Calculated properties

optB86b-vdW predicts that a bilayer of GaSe-type GaInS2 (S-Ga-In-S from the bottom) on SnS2 in AbC BccB stacking (anion positions in capital letters, lowest plane first, strained to remove the lattice mismatch) (remark: not checked against measurements) has an energy relative to AbC AbbA stacking of 3.37 meV per unit cell, a d_int (distance between the layers' facing atomic planes) of 3.033 angstrom, a change in electrostatic potential from the bottom vacuum to the top vacuum of -307.0 mV, an interlayer shear mode frequency in the rigid-layer approximation of 17.1 cm-1 and a rigid-layer LBM frequency of 31.4 cm-1.
r²SCAN+rVV10 gives a C atom (in C2H6Ga; bonded to 3 H and Ga; one of 2 alike) of reacted GaMe3 (split into C2H6Ga (on O) and C2H6 (with CH3 from the slab, with no bond to the surface)) on (101)-oriented α-cristobalite SiO2 with 4.9 × 10¹⁴ surface OCH3 groups/cm² (coverage 0.61 × 10¹⁴ cm⁻²) (remark: other products may be lower) a C–H bond length of 1.09 angstrom, a C–Ga bond length of 1.95 angstrom and a height along the surface normal, measured from the adsorbate-free slab's topmost heavy atom of 0.6 angstrom.
r²SCAN+rVV10 predicts that a normally bonded Si-N pair near the polar-face 4H-SiC/nitrided SiO2 interface (1.2 Å into the 4H-SiC from interface 2, the C face, (000-1), of 4H-SiC against nitrided SiO2, total charge 0, reaction: Si-N + H2 → Si-H + H-N) (remark: one path at one site in one model; not checked against measurements) has an energy of the initial state with respect to the neutral site plus free H2 of 0.18 eV, an energy at the top of the minimum-energy path relative to the unreacted neutral site and isolated H2 of 2.00 eV and an energy change from the isolated neutral site and gaseous H2 to the final state of 1.32 eV.
PBE0-D3(BJ) on a saddle from the learned potential OrbMol-v2 gives the homogeneous gas reaction RuOF4 + SiH4 → RuH(SiH3O)F4 (addition route) (remark: not checked against measurements; DFT didn't confirm this saddle) a singlet transition-state energy without ZPE relative to the free reactants of 90.4 kJ/mol.
HSE06 gives a pair made of substitutional Al on the Si site and substitutional Al on the Si site in β-Si3N4 (P6_3/m, No. 176) (global-minimum configuration found for each charge state) (remark: the supercell may bias an open shell's anisotropy; not checked against measurements) a lowest principal value of the defect elastic dipole, q = -1, Fermi energy at the valence-band maximum (expansion positive) of 13.7 eV, a second-largest principal value of the elastic dipole tensor Pij at q = -1 with the Fermi level at the valence band edge (positive sign for expansion) of 14.6 eV and a maximum eigenvalue of the elastic dipole tensor Pij for q = -1 and EF = E_VBM (positive = expansive) of 17.4 eV.
r2SCAN predicts that substitutional vanadium on the Zn site in cubic ZnS (global-minimum configuration found for each charge state) (remark: not checked against measurements) has an elastic dipole P at charge +1, Fermi level at the valence band maximum, with Pij = P δij (positive for expansion of the host) of 2.6 eV.
RPBE gives aluminum volume diffusion in crystalline fcc rhodium (remark: the same calculation in r2SCAN missed its lab check) an Ea (diffusion, incl. any defect formation) of 3.21 eV.
r²SCAN ΔSCF on r²SCAN+rVV10 geometries predicts that a surface Si atom (bonded to Si and 2 Ge, and to C of the adsorbate; 0.5 Å below the adsorbate-free surface's top heavy atom) beside intact adsorbed hexafluorobutadiene on bare Si0.5Ge0.5(100), with buckled dimers (p(2×2)) (coverage 0.82 per nm²) (remark: its lab check passed, but had no case like this; one random arrangement of the alloy) has a Si 2p3/2 core ionization energy (relative to the vacuum level of the surface with no adsorbate, calibrated using one experimental peak) of 104.33 eV, a XPS chemical shift of Si 2p3/2 from the substrate component of 0.12 eV, an initial-state contribution to the Si 2p3/2 core-level shift relative to the substrate peak of -0.09 eV and a ΔBE_final(Si 2p3/2) vs. substrate peak of 0.21 eV.
r2SCAN predicts that a pair made of a substitutional B impurity and a substitutional Sn impurity in C (Fd-3m, No. 227) (charge 0, C3v symmetry, atom: the defect's B, with 3 C and 1 Sn as neighbours) has a maximum eigenvalue of the atom's 3×3 on-site Hessian block (all other atoms frozen) of 43.6 eV/Å², an on-site IFC (intermediate axis, other atoms fixed) of 42.7 eV/Å² and a smallest eigenvalue of the on-site force-constant matrix with all other atoms held fixed of 42.0 eV/Å².
r2SCAN gives an extra Ag atom in methyl-doped organosilicate glass (SiCOH) at one CH3 to three Si (+1 charge state, average over supercells) (remark: not checked against measurements; the glass is a bond-switching model) a barrier to diffuse 10 Å from its lowest-energy site of 0.52 eV.
LAK on r²SCAN geometries gives an O atom (bonded to 2 In and 1 Ga; 2.56 Å from the defect) at an O vacancy (charge +2; the missing O was bonded to 4 In; nearest metals In at 2.3 Å, In at 2.4 Å, In at 2.5 Å, In at 2.6 Å and Ga at 3.5 Å) in amorphous In-Ga-Zn oxide (In:Ga:Zn = 3:1:2) (remark: such values missed their lab check; a learned potential made the glass) a ¹⁷O QCC (C_Q) of 5.33 MHz.
BEEF-vdW on rescaled rev-vdW-DF2 geometries gives H in place of one Sc atom 4.8 Å below the Sc-terminated ScSi(010) surface (axes c < a < b, H sits at the side of the vacancy, whose formation is included) (remark: the same calculation in rev-vdW-DF2 missed its lab check on pure metals) a defect formation energy of substitutional H at Sc site, referenced to gaseous ½ H2 and elemental solid Sc of 3.19 eV.
r2SCAN predicts that a pair made of substitutional B on the Ga site and substitutional P on the N site in wurtzite GaN (charge 0, Cs symmetry, local vibrational mode: the 4th highest of 7, mostly of atoms other than the defect's B, in a phonon gap) has a modal KE fraction (nearby Ga, lower value of 2) of 0.03.
ωB97X-D3(BJ) predicts that the transition state of the gas-phase protolysis Rh(MeCp)(chd) + CH3OH → Rh(CH3O)(chd) + MeCpH (singlet path; MeCpH: 1-methylcyclopentadiene, chd: 1,3-cyclohexadiene) has a length of the developing hydrogen–carbon bond of 1.33 angstrom and a MBO(H···C) for the bond being formed of 0.55.
r2SCAN gives F at a vacancy trap on the Ru sublattice of RuTi (Pm-3m, No. 221) (F coordinated by 1 Ru and 4 Ti) a minimum F-Ru distance of 2.13 angstrom, a minimum F-Ti distance of 2.19 angstrom and an off-center displacement of F from the vacancy at the nearest ideal Ru site of 1.13 angstrom.
HSE06 predicts that V_In close to the interface of HfO2 and In-terminated InAs(001) (3.5 Å into the InAs from interface 2, the lower cation-terminated (001) face of InAs against HfO2, at a site bonded to 4 As, Fermi level at the VBM of InAs, against tetragonal In) (remark: one site in one model; the defect moves or rebonds away from this site; a hybrid's energy for a metal is a doubtful reference; not checked against measurements) has a defect formation energy in charge state +1 of 1.91 eV.